r²SCAN+rVV10 run on Ti₃Sb (Pm3̄n), Sn dopant on a Sb site, 1 in 8 finished: DOS within ~0.4 eV of EF = 1.399 states/eV per atom
PBEsol run on GaTa₄GeC₂ (P6̄m2), Zr dopant on a Ta site (site 2 of 2), 1 in 16 finished: DOS within ~0.4 eV of EF = 0.407 states/eV per atom
HSE06 run on Al₂ZnSc₃ (P4/mmm) finished: DOS within ~0.4 eV of EF = 0.386 states/eV per atom
HSE06 run on Hf₂Ti₃C₂N₃ (Imm2), neutral Hf-on-Ti antisite (site 1 of 3), 50-atom cell finished: DOS within ~0.4 eV of EF = 0.270 states/eV per atom